Simulation summary

scission of surface-bound SiI(CH3)3 into surface-bound SiI(CH3)2 and CH3 on Mo(110) | RPBE//rev-vdW-DF2 (remark: the path may rise further; only an estimate, as no saddle converged; further bonds break past the saddle; the top lies below the separated reactants or products) | forward barrier Ea,fwd, referenced to the adsorbed reactant 0.68 eV | transition-state level on the energy profile, with the gas-phase reactant as zero 0.56 eV
dissociation of adsorbed CH2C(O)CHC(CH2)O into adsorbed CH2C(O)CHC(CH)O and H on Ru(0001) | r2SCAN+rVV10//rev-vdW-DF2 (remark: the same calculation in rev-vdW-DF2 missed its lab check) | forward barrier Ea,fwd, referenced to the adsorbed reactant 0.98 eV